PW91 gives hexagonal CO2 in P6422, #181 an E_f of -0.60 eV/atom.
LDA predicts that tetragonal Ba2FeTaO6 in P4/mmm, #123 has an E_f of -3.16 eV/atom.
MACE-MPA-0 (machine-learned potential) gives NbZrGe2Si8 in Amm2 an E_f of 0.02 eV/atom.
GGA-PBEsol gives monoclinic Cd4SiS6 in Cc, #9 an E_f of -0.66 eV/atom.
LDA predicts that orthorhombic Hf4CP3 in Pmmm, #47 (remark: doubtful: it includes the strain energy of another functional's geometry) has an E_f of -1.16 eV/atom.
LDA gives W2Re2SSe7 in P3m1 (remark: doubtful: it includes the strain energy of another functional's geometry) an E_f of -0.41 eV/atom.
GGA-PBE predicts that tetragonal ordered SnTe0.5S0.5 in P4/mmm, #123 has an E_f of -0.26 eV/atom.
MACE-MPA-0 (machine-learned potential) gives rhombohedral Mg3ZnSn2O8 in R-3m, #166 an E_f of -2.18 eV/atom.